DFT results

ZnInAsSe in R3m, (11-20) surface, 4.2 Å film by r²SCAN+SOC -> electron affinity 3.40 eV
KGeVCl6 (11-20) surface in P312, no. 149, slab thickness = 6.5 Å by GGA-PBEsol -> surface energy 0.12 J/m2
MgHg3SeTe3 in R3m, no. 160, As dopant on a Te site (next to 1 Hg and 3 Mg), sublattice concentration 1/12 by rev-vdW-DF2 (remark: doubtful: it includes the strain energy of another functional's geometry) -> substitution energy 1.26 eV
Hg5ZnS6 in P3m1, no. 156, neutral Hg interstitial, 36-atom host supercell, chemical potentials taken from the elemental phases by AM05 (remark: doubtful: it includes the strain energy of another functional's geometry) -> formation energy 1.35 eV
Ag3ZnIn3 in P6_3/mmc, no. 194 by PET-OMAD-S (machine-learned potential) (remark: doubtful: the cell is unstable against strain in DFT) -> shear modulus (Hill average) 8.95 GPa, Young's modulus (Hill average) 25.74 GPa, elastic constant C11 71.74 GPa, elastic constant C12 61.88 GPa, elastic constant C13 66.35 GPa, elastic constant C33 107.4 GPa
CoCuSn4 in P4/mmm, (101) surface, 7.2 Å film by HSE (remark: doubtful: it includes the strain energy of another functional's geometry) -> surface energy 0.61 J/m2
Y2ZnAl in Amm2, Sn substituting for Zn, 1 in 6 by GGA-PBEsol -> density of states within about 0.4 eV of the Fermi level 0.974 states/eV per atom
L12 PtNi3, Rh dopant on a Pt site, sublattice concentration 1/8 by GGA-PBEsol -> lattice constant a 3.596 Å, mean distance from the doped site to its 12 nearest neighbours 2.527 Å, change in volume per atom -0.358 %
TaMoSi2C4 in P3m1, no. 156, Sb dopant on a Ta site, sublattice concentration 1/4 by GGA-PBEsol -> density of states within about 0.4 eV of the Fermi level 0.344 states/eV per atom
LaYRuCu, film, in (110) orientation,, roughly 7 Å in thickness, outermost Cu sites occupied by Au by vdW-DF -> work function 2.79 eV
Si4AsN3O2 in P1, no. 1 by DFT-LDA (remark: doubtful: the cell and its end members may not have kept one structure) -> energy of mixing from Si2N2O and Si2As2O in the Cmc21 structure 170.1 meV/atom
MnRh5 in P4/mmm, no. 123, neutral Mn vacancy defect, calculated in a cell of 48 atoms by PBEsol+DMFT -> largest lasting moment of a d shell in the paramagnet 3.514 μB, largest instantaneous moment of a d shell 3.708 μB
Ni3Si4 in C2/m, no. 12 by AM05 -> density of states within about 0.2 eV of the Fermi level 0.333 states/eV per atom
RuIrCo4 in Amm2, no. 38 by SevenNet-0 (machine-learned potential) (remark: without LO-TO splitting) -> highest zone-center phonon 266 cm-1
La2LuScO6 in P-6m2, (11-20) surface, 3.8 Å film by GGA-PBEsol -> calculated smallest direct gap 3.114 eV
HfSSe in Cm, no. 8 by rev-vdW-DF2 -> formation energy -1.54 eV/atom
V4ZnC2S in P-6m2, no. 187 by GGA-PBEsol -> calculated band gap 0.00 eV
HgIn4P4S in R3m, Ga substituting for In (site 2 of 4), 1 in 16 by DFT-LDA (remark: doubtful: it includes the strain energy of another functional's geometry) -> substitution energy -0.27 eV
Pb3SnS4 in Pmn21, neutral Sn-on-Pb antisite (site 1 of 2), 32-atom cell, from the pure elements by SCAN (remark: doubtful: it includes the strain energy of another functional's geometry) -> formation energy 0.44 eV
In2Ga2P3As in Amm2, no. 38, Al dopant on an In site, sublattice concentration 1/8 by GGA-PBEsol -> calculated widest gap near the Fermi level 0.715 eV, calculated gap between filled and empty levels 0.715 eV
ZrPo (10-10) surface in P6_3/mmc, no. 194, slab thickness = 6.5 Å by BLYP -> work function 3.19 eV
Ba4SbBiO in I4mm, no. 107 by MACE-MPA-0 (machine-learned potential) (remark: without LO-TO splitting) -> highest zone-center phonon 231 cm-1
Ba2Ag3ZnAl4 in P-4m2, no. 115, neutral antisite Ag on the Al sublattice (site 1 of 3), 40-atom host supercell, chemical potentials taken from the elemental phases by GGA-PBEsol -> formation energy 0.33 eV
Ag3Pd3Cd2 in Fmmm, no. 69 by r²SCAN -> formation energy -0.25 eV/atom